Calculated properties

| formula | case | theory | remark | result |
|---|---|---|---|---|
| unsupported 8-cation-layer (110) slab cleaved from ferroelectric o-ZrO2 (Pca21) | polar axis c, 1×2 cell, bare | r2SCAN+rVV10 | this method missed its lab check | (d_1,2 − d_bulk)/d_bulk for cation planes numbered from the surface (mean over both sides of the slab) -17.3 %; (d_2,3 − d_bulk)/d_bulk for cation planes numbered from the surface (mean over both sides of the slab) 8.0 %; (d_3,4 − d_bulk)/d_bulk for cation planes numbered from the surface (mean over both sides of the slab) -5.7 %; (d_4,5 − d_bulk)/d_bulk for cation planes numbered from the surface (mean over both sides of the slab) 3.5 % |
| unsupported 5-cation-layer (111) slab cleaved from ferroelectric o-HfO2 (Pca21) | polar axis c, with 1 × (O replaced by 2 F) on each face per 45 Å² cell | r2SCAN+rVV10 | not checked against measurements | interlayer relaxation between cation layers 1 and 2 relative to the bulk (numbered from the positive polar surface) 1.0 %; interlayer relaxation between cation layers 2 and 3 relative to the bulk (numbered from the positive polar surface) 0.9 %; interlayer relaxation between cation layers 3 and 4 relative to the bulk (numbered from the positive polar surface) 1.1 %; interlayer relaxation between cation layers 4 and 5 relative to the bulk (numbered from the positive polar surface) 1.6 % |